crystal, space group, method, remark, result
BaCo2F6, P-31m, HSE06, -, calculated least direct gap 5.09 eV
SrAcOsO6, P-31c, HSE06, -, calculated least direct gap 1.08 eV
MnThBr6, P-31m, HSE06, -, calculated least direct gap 3.92 eV; calculated band gap with spin-orbit coupling 3.87 eV
Rb3Co(NO3)Cl4, Pnma, HSE06, -, calculated least direct gap 4.83 eV
C13H22O4, P-1, HSE06, -, calculated least direct gap 6.98 eV; calculated band gap with spin-orbit coupling 6.86 eV
KPrCr2O8, P-3m1, HSE06, 4f levels left out, calculated least direct gap 4.10 eV
ZnMo8O10, I41, HSE06, -, calculated least direct gap 0.85 eV
BaNd2In2O7, P42/mnm, r²SCAN, 4f levels left out, calculated least direct gap 3.21 eV
BaCa3Br8, R-3m, HSE06, -, calculated least direct gap 5.49 eV; calculated band gap with spin-orbit coupling 5.41 eV
V3(PO4)2 (vanadium(II) phosphate), P21/c, HSE06, -, calculated least direct gap 3.32 eV
PbBe2(BO3)2, P-1, HSE06, -, calculated least direct gap 5.25 eV; calculated band gap with spin-orbit coupling 4.51 eV; calculated least direct gap with spin-orbit coupling 4.86 eV
LiHC2O2, P-1, HSE06, -, calculated least direct gap 4.69 eV; calculated band gap with spin-orbit coupling 4.60 eV